With r2SCAN meta-GGA, we obtain for Ti6IrSn2 (space group P-62m, no. 189) an unscreened plasma frequency of 2.52 eV, an rms Fermi velocity ⟨v_F²⟩^(1/2) of 3.12 ×10⁵ m/s, a resistivity–mean free path product (ρλ) of 28.2 ×10⁻¹⁶ Ω m², a smallest intraband plasma frequency of 1.12 eV, a largest principal plasma frequency of 4.07 eV and a ρλ product along the best axis of 12.0 ×10⁻¹⁶ Ω m².

Calculations on CePdZn (space group P-62m, no. 189) with r2SCAN meta-GGA yield an unscreened plasma frequency of 2.55 eV, an rms Fermi velocity ⟨v_F²⟩^(1/2) of 2.29 ×10⁵ m/s, a resistivity–mean free path product (ρλ) of 19.8 ×10⁻¹⁶ Ω m², a smallest intraband plasma frequency of 2.12 eV, a largest principal plasma frequency of 3.24 eV and a ρλ product along the best axis of 12.0 ×10⁻¹⁶ Ω m².

With r2SCAN meta-GGA, we obtain for BaNi2Ga (space group P63/mmc, no. 194) an unscreened plasma frequency of 3.72 eV, an rms Fermi velocity ⟨v_F²⟩^(1/2) of 4.41 ×10⁵ m/s, a resistivity–mean free path product (ρλ) of 17.4 ×10⁻¹⁶ Ω m², a smallest intraband plasma frequency of 1.61 eV, a largest principal plasma frequency of 4.41 eV and a ρλ product along the best axis of 12.7 ×10⁻¹⁶ Ω m².

Calculations on TaNiAl (space group Imma, no. 74) with r2SCAN meta-GGA yield an unscreened plasma frequency of 3.21 eV, an rms Fermi velocity ⟨v_F²⟩^(1/2) of 3.03 ×10⁵ m/s, a resistivity–mean free path product (ρλ) of 16.3 ×10⁻¹⁶ Ω m², a smallest intraband plasma frequency of 3.05 eV, a largest principal plasma frequency of 3.31 eV and a ρλ product along the best axis of 14.9 ×10⁻¹⁶ Ω m².

Calculations on YPt2B2 (space group C2/c) with r2SCAN meta-GGA yield an unscreened plasma frequency of 3.31 eV, an rms Fermi velocity ⟨v_F²⟩^(1/2) of 3.90 ×10⁵ m/s, a resistivity–mean free path product (ρλ) of 19.5 ×10⁻¹⁶ Ω m², a smallest intraband plasma frequency of 2.46 eV, a largest principal plasma frequency of 4.02 eV and a ρλ product along the best axis of 14.9 ×10⁻¹⁶ Ω m².

With r2SCAN meta-GGA, we obtain for Ba3Ag2Ge4 (space group C2/m, no. 12) an unscreened plasma frequency of 2.39 eV, an rms Fermi velocity ⟨v_F²⟩^(1/2) of 3.45 ×10⁵ m/s, a resistivity–mean free path product (ρλ) of 35.9 ×10⁻¹⁶ Ω m², a smallest intraband plasma frequency of 1.17 eV, a largest principal plasma frequency of 3.17 eV and a ρλ product along the best axis of 22.8 ×10⁻¹⁶ Ω m².

With r2SCAN meta-GGA, we obtain for LaIrGe (space group P213, no. 198) an unscreened plasma frequency of 2.70 eV, an rms Fermi velocity ⟨v_F²⟩^(1/2) of 4.82 ×10⁵ m/s and a resistivity–mean free path product (ρλ) of 33.1 ×10⁻¹⁶ Ω m².

With r2SCAN meta-GGA, we obtain for Y2MnCoGe2C (space group Cm, no. 8) an unscreened plasma frequency of 1.86 eV, an rms Fermi velocity ⟨v_F²⟩^(1/2) of 2.19 ×10⁵ m/s, a resistivity–mean free path product (ρλ) of 34.4 ×10⁻¹⁶ Ω m², a smallest intraband plasma frequency of 1.11 eV, a largest principal plasma frequency of 2.30 eV and a ρλ product along the best axis of 23.2 ×10⁻¹⁶ Ω m².

Calculations on La2AuIn3 (space group Pmm2, no. 25) with r2SCAN meta-GGA yield an unscreened plasma frequency of 3.48 eV, an rms Fermi velocity ⟨v_F²⟩^(1/2) of 4.44 ×10⁵ m/s, a resistivity–mean free path product (ρλ) of 19.6 ×10⁻¹⁶ Ω m², a smallest intraband plasma frequency of 2.67 eV, a largest principal plasma frequency of 4.47 eV and a ρλ product along the best axis of 11.4 ×10⁻¹⁶ Ω m².

Calculations on SrPtAs (space group P63/mmc, no. 194) with r2SCAN meta-GGA yield an unscreened plasma frequency of 4.80 eV, an rms Fermi velocity ⟨v_F²⟩^(1/2) of 5.72 ×10⁵ m/s, a resistivity–mean free path product (ρλ) of 15.1 ×10⁻¹⁶ Ω m², a smallest intraband plasma frequency of 1.46 eV, a largest principal plasma frequency of 5.79 eV and a ρλ product along the best axis of 10.8 ×10⁻¹⁶ Ω m².

Calculations on CaNiSb (space group I41md, no. 109) with r2SCAN meta-GGA yield an unscreened plasma frequency of 3.70 eV, an rms Fermi velocity ⟨v_F²⟩^(1/2) of 5.08 ×10⁵ m/s, a resistivity–mean free path product (ρλ) of 18.7 ×10⁻¹⁶ Ω m², a smallest intraband plasma frequency of 3.68 eV, a largest principal plasma frequency of 3.75 eV and a ρλ product along the best axis of 17.7 ×10⁻¹⁶ Ω m².

With r2SCAN meta-GGA, we obtain for Mg2Cu3Ge (space group R-3m) an unscreened plasma frequency of 6.16 eV, an rms Fermi velocity ⟨v_F²⟩^(1/2) of 9.39 ×10⁵ m/s, a resistivity–mean free path product (ρλ) of 12.6 ×10⁻¹⁶ Ω m², a smallest intraband plasma frequency of 6.05 eV, a largest principal plasma frequency of 6.38 eV and a ρλ product along the best axis of 12.2 ×10⁻¹⁶ Ω m².

Calculations on Zr2NbS6 (space group C2/m, no. 12) with r²SCAN+rVV10 yield an unscreened plasma frequency of 2.18 eV, an rms Fermi velocity ⟨v_F²⟩^(1/2) of 3.51 ×10⁵ m/s, a resistivity–mean free path product (ρλ) of 39.1 ×10⁻¹⁶ Ω m², a smallest intraband plasma frequency of 0.72 eV, a largest principal plasma frequency of 3.24 eV and a ρλ product along the best axis of 19.6 ×10⁻¹⁶ Ω m².

Calculations on FeCuZn (space group I4mm, no. 107) with r2SCAN meta-GGA yield an unscreened plasma frequency of 7.00 eV, an rms Fermi velocity ⟨v_F²⟩^(1/2) of 7.23 ×10⁵ m/s, a resistivity–mean free path product (ρλ) of 8.65 ×10⁻¹⁶ Ω m², a smallest intraband plasma frequency of 6.92 eV, a largest principal plasma frequency of 7.14 eV and a ρλ product along the best axis of 8.22 ×10⁻¹⁶ Ω m².

Calculations on MgPd3Sb (space group P2/m, no. 10) with r2SCAN meta-GGA yield an unscreened plasma frequency of 4.10 eV, an rms Fermi velocity ⟨v_F²⟩^(1/2) of 5.86 ×10⁵ m/s, a resistivity–mean free path product (ρλ) of 18.4 ×10⁻¹⁶ Ω m², a smallest intraband plasma frequency of 3.49 eV, a largest principal plasma frequency of 4.87 eV and a ρλ product along the best axis of 13.4 ×10⁻¹⁶ Ω m².

Calculations on MnTi3Te6 (space group R-3) with r2SCAN meta-GGA yield an unscreened plasma frequency of 1.84 eV, an rms Fermi velocity ⟨v_F²⟩^(1/2) of 2.67 ×10⁵ m/s, a resistivity–mean free path product (ρλ) of 43.3 ×10⁻¹⁶ Ω m², a smallest intraband plasma frequency of 0.66 eV, a largest principal plasma frequency of 2.20 eV and a ρλ product along the best axis of 30.6 ×10⁻¹⁶ Ω m².

Calculations on NiRhO4 (space group I41md, no. 109) with r²SCAN+U yield an unscreened plasma frequency of 1.75 eV, an rms Fermi velocity ⟨v_F²⟩^(1/2) of 1.55 ×10⁵ m/s, a resistivity–mean free path product (ρλ) of 26.7 ×10⁻¹⁶ Ω m², a smallest intraband plasma frequency of 1.49 eV, a largest principal plasma frequency of 1.87 eV and a ρλ product along the best axis of 23.8 ×10⁻¹⁶ Ω m².

With r2SCAN meta-GGA, we obtain for Mg2Au3Zn (space group P4/mmm) an unscreened plasma frequency of 8.10 eV, an rms Fermi velocity ⟨v_F²⟩^(1/2) of 13.1 ×10⁵ m/s, a resistivity–mean free path product (ρλ) of 10.1 ×10⁻¹⁶ Ω m², a smallest intraband plasma frequency of 7.16 eV, a largest principal plasma frequency of 8.53 eV and a ρλ product along the best axis of 9.25 ×10⁻¹⁶ Ω m².

With r2SCAN meta-GGA, we obtain for Hf2CuSb3 (space group P-4m2, no. 115) an unscreened plasma frequency of 3.86 eV, an rms Fermi velocity ⟨v_F²⟩^(1/2) of 4.99 ×10⁵ m/s, a resistivity–mean free path product (ρλ) of 18.8 ×10⁻¹⁶ Ω m², a smallest intraband plasma frequency of 2.19 eV, a largest principal plasma frequency of 4.47 eV and a ρλ product along the best axis of 15.0 ×10⁻¹⁶ Ω m².

Calculations on RhGa2Sn (space group Cmcm, no. 63) with r2SCAN meta-GGA yield an unscreened plasma frequency of 4.64 eV, an rms Fermi velocity ⟨v_F²⟩^(1/2) of 7.09 ×10⁵ m/s, a resistivity–mean free path product (ρλ) of 16.7 ×10⁻¹⁶ Ω m², a smallest intraband plasma frequency of 4.06 eV, a largest principal plasma frequency of 5.54 eV and a ρλ product along the best axis of 11.8 ×10⁻¹⁶ Ω m².

Calculations on Hf4Nb2C3S3 (space group C2/c, no. 15) with r2SCAN meta-GGA yield an unscreened plasma frequency of 3.88 eV, an rms Fermi velocity ⟨v_F²⟩^(1/2) of 4.84 ×10⁵ m/s, a resistivity–mean free path product (ρλ) of 17.1 ×10⁻¹⁶ Ω m², a smallest intraband plasma frequency of 2.32 eV, a largest principal plasma frequency of 4.61 eV and a ρλ product along the best axis of 12.4 ×10⁻¹⁶ Ω m².

With r2SCAN meta-GGA, we obtain for SrAu (space group Cmcm, no. 63) an unscreened plasma frequency of 4.45 eV, an rms Fermi velocity ⟨v_F²⟩^(1/2) of 5.85 ×10⁵ m/s, a resistivity–mean free path product (ρλ) of 16.3 ×10⁻¹⁶ Ω m², a smallest intraband plasma frequency of 3.77 eV, a largest principal plasma frequency of 5.41 eV and a ρλ product along the best axis of 12.0 ×10⁻¹⁶ Ω m².

With r2SCAN meta-GGA, we obtain for ScHf4N5 (space group I4/m, no. 87) an unscreened plasma frequency of 7.75 eV, an rms Fermi velocity ⟨v_F²⟩^(1/2) of 9.95 ×10⁵ m/s, a resistivity–mean free path product (ρλ) of 8.49 ×10⁻¹⁶ Ω m², a smallest intraband plasma frequency of 7.48 eV, a largest principal plasma frequency of 8.27 eV and a ρλ product along the best axis of 7.58 ×10⁻¹⁶ Ω m².

With r2SCAN meta-GGA, we obtain for Cu2Zn2Ga (space group C2/m, no. 12) an unscreened plasma frequency of 8.44 eV, an rms Fermi velocity ⟨v_F²⟩^(1/2) of 12.3 ×10⁵ m/s, a resistivity–mean free path product (ρλ) of 8.94 ×10⁻¹⁶ Ω m², a smallest intraband plasma frequency of 8.00 eV, a largest principal plasma frequency of 8.96 eV and a ρλ product along the best axis of 7.85 ×10⁻¹⁶ Ω m².